First-principles data

hcp Hf bicrystal boundary of symmetric tilt type, GB plane (10-13), tilt axis [1-210]
functional: r2SCAN
minimum Hf-Hf distance: 3.01 Å

Σ3 (11-1)/(-1-15)[1-10] asymmetric tilt grain boundary in rock-salt HfN
functional: r2SCAN
minimum Hf-Hf distance: 3.06 Å
nearest-neighbor Hf-N distance (shortest): 2.10 Å
minimum N-N distance: 3.02 Å

C15 Zn₂Hf
functional: rev-vdW-DF2
minimum Hf-Hf distance: 3.162 Å
shortest Hf-Zn interatomic distance: 3.028 Å
minimum Zn-Zn distance: 2.582 Å

m-HfO₂ (-122) twin boundary
functional: r2SCAN
shortest Hf-Hf distance: 3.13 Å
d_min(Hf-O): 1.94 Å
shortest O-O distance: 2.41 Å

Hf₅Si₃ (hafnium silicide) (space group P6₃/mcm, hexagonal)
functional: rev-vdW-DF2
minimum Hf-Hf distance: 2.740 Å
shortest Hf-Si interatomic distance: 2.697 Å
minimum Si-Si distance: 3.235 Å